Simulation summary

At the r2SCAN+rVV10 level, Sc3Cu4Si4 (space group Immm) (remark: metallic, and in good metals electrons carry most of the heat) shows a Wiedemann–Franz estimate of the electron thermal conductivity in r2SCAN at room temperature of 44.00 W m⁻¹ K⁻¹, an average sound velocity vm of 4.67 km s⁻¹, a maximum speed of sound in any direction of 7.32 km s⁻¹, a minimum acoustic velocity v_min over all propagation directions of 3.98 km s⁻¹, a polycrystalline acoustic impedance of 36.0 MRayl and a κ_min (Cahill, 300 K) of 1.17 W m⁻¹ K⁻¹. At the r2SCAN+rVV10 level, BaSn3 (space group P63/mmc) (remark: metallic, and in good metals electrons carry most of the heat) shows a Wiedemann–Franz estimate of the electron thermal conductivity in r2SCAN at room temperature of 17.00 W m⁻¹ K⁻¹, an average sound velocity vm of 1.79 km s⁻¹, a maximum speed of sound in any direction of 3.05 km s⁻¹, a minimum acoustic velocity v_min over all propagation directions of 1.47 km s⁻¹, a polycrystalline acoustic impedance of 19.4 MRayl and a κ_min (Cahill, 300 K) of 0.34 W m⁻¹ K⁻¹. At the r2SCAN level, YZrN2 (space group R-3m) (remark: metallic, and in good metals electrons carry most of the heat) shows a Wiedemann–Franz electronic thermal conductivity at room temperature of 53.00 W m⁻¹ K⁻¹, an average sound velocity vm of 5.38 km s⁻¹, a maximum speed of sound in any direction of 8.26 km s⁻¹, a minimum acoustic velocity v_min over all propagation directions of 4.70 km s⁻¹, a polycrystalline acoustic impedance of 52.8 MRayl and a κ_min (Cahill, 300 K) of 1.35 W m⁻¹ K⁻¹. At the r2SCAN+rVV10 level, TaMoN (space group P4/nmm) (remark: metallic, and in good metals electrons carry most of the heat) shows an electronic thermal conductivity at room temperature from the Wiedemann–Franz law (PBEsol+SOC) of 63.00 W m⁻¹ K⁻¹, an average sound velocity vm of 4.17 km s⁻¹, a maximum speed of sound in any direction of 7.13 km s⁻¹, a minimum acoustic velocity v_min over all propagation directions of 3.39 km s⁻¹, a polycrystalline acoustic impedance of 87.1 MRayl and a κ_min (Cahill, 300 K) of 1.22 W m⁻¹ K⁻¹.